SiO2 on the polar faces of Al0.25Ga0.75N, O atom (bonded to 1 Si at 1.60 Å and 1 Ga at 1.81 Å with an angle of 120°; 3.1 Å from the defect's centre; 1.0 Å into the amorphous SiO2 from the interface at the metal face (0001) of Al0.25Ga0.75N) at a Ga dangling bond (backed by three N) (charge -1; 0.2 Å into the Al0.25Ga0.75N from the interface at the metal face (0001) of Al0.25Ga0.75N) in a stack
functional: HSE
remark: one small model of the interface
ground-state O partial charge from intrinsic atomic orbitals: -0.87 e

layer of (100)-oriented o-Hf0.5Zr0.5O2 with an amorphous SiO2 underlayer, O atom (bonded to 2 Si at 1.65 to 1.86 Å, 1 La at 2.46 Å and 1 Hf at 2.58 Å; bonded to the added La; 0.5 Å into the amorphous SiO2 from the interface) at an O vacancy with 2 La in place of Hf and Zr beside it (charge -2; 0.8 Å into the orthorhombic Hf0.5Zr0.5O2 from the interface) in a stack
functional: HSE
remark: one small model of the interface; the alloy is an ordered stand-in
ground-state O partial charge from intrinsic atomic orbitals: -0.84 e

SiO2/4H-SiC stack with (0001) and (000-1) interfaces (model 4), added O atom (bonded to 3 Si at 1.78 to 1.85 Å; 1.5 Å into the 4H-SiC from the interface at the Si face (0001) of 4H-SiC) at a regular C-C bond with added O (charge +2; 0.9 Å into the 4H-SiC from the interface at the Si face (0001) of 4H-SiC) in a stack
functional: HSE
remark: one small model of the interface; atoms move off their sites; the passivant doesn't stay bonded at the defect; a bond of the stack has broken; the named bond stays whole, and another breaks
ground-state O partial charge from intrinsic atomic orbitals: -0.80 e

SiO2 over Si3N4, O atom (bonded to 3 Si at 1.78 to 1.92 Å; 4.4 Å from the defect's centre; 1.7 Å into the amorphous SiO2 from the interface) at an O vacancy (charge +2; 5.2 Å into the amorphous SiO2 from the interface) in a stack
functional: HSE
remark: one small model of the interface
ground-state O partial charge from intrinsic atomic orbitals: -0.82 e

HfO2 on Si(001), O atom (bonded to 3 Hf at 2.02 to 2.08 Å; 2.7 Å from the defect's centre; 3.5 Å into the amorphous HfO2 from the interface) at an O vacancy (charge +2; 5.3 Å into the amorphous HfO2 from the interface) in a stack
functional: HSE
remark: one small model of the interface; includes a wider rearrangement of the stack; atoms move off their sites; the defect has rebonded away from its first site
ground-state O partial charge from intrinsic atomic orbitals: -0.73 e

GeO2-on-germanium system with (001) substrate orientation, O atom (bonded to 2 Ge at 1.74 to 1.76 Å with an angle of 151°; 3.0 Å from the defect's centre; 1.3 Å into the amorphous GeO2 from the interface) at an O vacancy (charge 0; 0.1 Å into the amorphous GeO2 from the interface) in a stack
functional: HSE
remark: one small model of the interface
ground-state O partial charge from intrinsic atomic orbitals: -0.83 e

amorphous Al2O3 layer on beta-Ga2O3(-201), O atom (bonded to 3 Al at 1.78 to 1.93 Å; 2.3 Å from the defect's centre; 4.3 Å into the amorphous Al2O3 from the interface) at an O vacancy (charge 0; 2.6 Å into the amorphous Al2O3 from the interface) in a stack
functional: HSE
remark: one small model of the interface; the glass has partly ordered
ground-state O partial charge from intrinsic atomic orbitals: -0.91 e

Si4O5N2-on-silicon system with (001) substrate orientation, O atom (bonded to 2 Si at 1.62 to 1.63 Å with an angle of 122°; 5.1 Å from the defect's centre; 4.5 Å into the amorphous Si4O5N2 from the other interface) at an O vacancy with added 2 F (charge 0; 1.5 Å into the amorphous Si4O5N2 from the interface) in a stack
functional: HSE
remark: one small model of the interface
ground-state O partial charge from intrinsic atomic orbitals: -0.90 e